Simulation summary

- hexagonal Sn2GeSi3C6 (space group P-62m): r2SCAN+rVV10 energy of formation 0.84 eV/atom
- InGaS2, ultrathin sheet: optB86b-vdW ionization energy 6.47 eV
- Ba3SrNb2O9 (space group P-3m1), N substituting for O (6-fold site), 1 in 18: PBEsol net spin moment of the cell 1 μB
- trigonal RhAsI (space group P3m1), ultrathin sheet, 1L nanosheet: PBE+D3(BJ) mean distance to the nearest neighbour 2.560 Å, height between the outermost atoms 2.859 Å, lattice constant a 3.781 Å